First-principles data

Task: estimate the r2SCAN+rVV10 result for Cd4Te3Se (space group P-43m).
Answer: rigidity modulus 14 GPa and tensile modulus 37 GPa

Task: estimate the r2SCAN result for Ba2PdSn3 (space group Fmmm).
Answer: rigidity modulus 23 GPa and tensile modulus 57 GPa

Q: What does r2SCAN give for ScNbRu2 (space group Fm-3m)?
A: The rigidity modulus is 100 GPa and the tensile modulus is 257 GPa.

Task: estimate the r2SCAN result for Ti3Ge2 (space group P4/mbm).
Answer: rigidity modulus 92 GPa and tensile modulus 225 GPa